compound	symmetry	functional	atomic volume [Å³/atom]
ordered Cd0.5Hg0.5Te	R3m, No. 160	revPBE+D3	35.5
Lu3Sc5Se	P-62m, No. 189	DFT (r2SCAN)	24.7